Q: What does HSEsol give for trigonal Cs2LiGaCl6 (No. 164)?
A: The computed energy gap is 4.81 eV.

Task: estimate the r²SCAN result for tetragonal BaLuO2Cl (No. 99).
Answer: enthalpy of formation -3.26 eV atom⁻¹

Task: estimate the r²SCAN result for tetragonal GaAl2BN4 (No. 121) (-2% biaxial strain in the (001) plane).
Answer: cell length a 4.160 Å, lattice constant c 8.459 Å, mass density 4.322 g/cm3, average nearest-neighbor distance ⟨dNN⟩ 1.714 Å, shortest N–neighbor distance in the first coordination shell 1.608 Å and distance from nitrogen to the furthest atom in its first coordination sphere 1.608 Å

Task: estimate the DFT-LDA result for chalcopyrite ZnSnN2.
Answer: computed minimum vertical band gap 0.289 eV

Q: What does PET-OMAD-S (machine-learned potential) give for orthorhombic Ru2AuAl3 (No. 65) (remark: without LO-TO splitting)?
A: The highest phonon wavenumber at q = 0 (without LO–TO splitting) is 348 cm-1.

Q: What does PET-OMAD-S (machine-learned potential) give for orthorhombic KNa2P (No. 59) (+1.5% biaxial strain in the (001) plane)?
A: The V/N is 28.1 Å³/atom.

Task: estimate the GGA-PBEsol result for tetragonal GeSi5 (No. 119) (-1% uniaxial strain along [110]) (remark: without LO-TO splitting).
Answer: highest phonon wavenumber at q = 0 (without LO–TO splitting) 498 cm-1

Q: What does DFT-LDA give for hexagonal RbScTe2 (No. 194)?
A: The directional harmonic mean hole mass ⟨1/mh*⟩⁻¹ is 0.294 m₀, the G_VRH is 21.11 GPa, the modulus of elasticity (Hill average) is 53.19 GPa, the elastic stiffness coefficient c11 is 60.60 GPa and the elastic stiffness coefficient c12 is 23.86 GPa.

Task: estimate the r²SCAN result for tetragonal CaCu2SiO4 (No. 121).
Answer: enthalpy of formation -2.04 eV atom⁻¹

Q: What does MACE-MPA-0 (machine-learned potential) give for hexagonal Sr3ZnGe3Si2 (No. 189)?
A: The V/N is 23.7 Å³/atom.

Task: estimate the GGA-PBEsol result for CuGaGe (F-43m).
Answer: D(E) averaged from about 0.2 eV below to about 0.2 eV above EF 0.332 states/eV per atom, avg. Fermi velocity vF 11.08 10⁵ m/s, G_VRH 25.44 GPa, modulus of elasticity (Hill average) 69.97 GPa, elastic stiffness coefficient c11 119.0 GPa and elastic stiffness coefficient c12 80.65 GPa

Q: What does GGA-PBEsol give for Sr2CaAu (P4mm)?
A: The computed energy gap is 0.00 eV.

Q: What does GGA-PBEsol give for orthorhombic HfNiGe (No. 62)?
A: The D(E) averaged from about 0.4 eV below to about 0.4 eV above EF is 0.396 states/eV per atom.

Q: What does GGA-PBEsol give for Co4Al3Ge (Pmmm)?
A: The bulk elastic modulus is 194 GPa.

Q: What does GGA-PBEsol give for tetragonal Mg2Y6Ga3Si (No. 107)?
A: The V/N is 23.1 Å³/atom.

Q: What does HISS+SOC give for orthorhombic TaGe (No. 43)?
A: The V/N is 17.5 Å³/atom.

Q: What does r²SCAN give for rhombohedral La2AsTe (No. 166)?
A: The ρ0λ within the basal plane is 21.11 10⁻¹⁶ Ω m² and the ρλ figure of merit for c-axis transport is 29.72 10⁻¹⁶ Ω m².

Q: What does OFR2 give for hexagonal SrMg3Pd2 (No. 191)?
A: The D(E) averaged from about 0.2 eV below to about 0.2 eV above EF is 0.424 states/eV per atom.

Q: What does vdW-DF3-opt1 give for hexagonal SrSe (No. 194) (on the lattice of SrTe)?
A: The computed minimum vertical band gap is 2.050 eV.
Measurements on unstrained SrSe (NaCl type, Fm-3m) find a smallest direct gap of 4.47 eV (single crystal, 2 K, direct gap at X point).

Q: What does HSE give for trigonal Zr3V2NbN6 (No. 156)?
A: The computed energy gap is 0.00 eV.

Q: What does r²SCAN give for trigonal WTiSiC3 (No. 156)?
A: The D(E) averaged from about 0.2 eV below to about 0.2 eV above EF is 0.353 states/eV per atom.

Task: estimate the GGA-PBEsol result for tetragonal CsRbMg2As2 (No. 99).
Answer: bulk elastic modulus 22 GPa

Q: What does revPBE0 give for orthorhombic Ga2AlNP2 (No. 44) (-3% biaxial strain in the (001) plane, other dimensions held)?
A: The computed minimum vertical band gap is 1.763 eV.

Q: What does mTASK give for monoclinic Hg2MgSTe2 (No. 8)?
A: The computed energy gap is 1.08 eV.